Calculated properties

Pd7V(100) (I4/mmm), 3.9 Å film by HSE (remark: doubtful: it includes the strain energy of another functional's geometry) → E_surf 1.5 J m-2
chalcopyrite ZnGeAs2, Se at the Ge position (Se_{Ge}), 1 in 8 by r2SCAN+rVV10 → substitutional energy 2.0 eV
Al4Cu3PdLa2 (P-4m2), neutral La on the Pd site (La_{Pd}), 40-atom cell, from the pure elements by GGA-PBEsol → formation energy E_f 2.6 eV
GaIn7Se6S2 (P3m1), neutral S vacancy (V_{S}) (site 2 of 2), 48-atom cell, from the pure elements by N12 (remark: doubtful: it includes the strain energy of another functional's geometry) → formation energy E_f 2.3 eV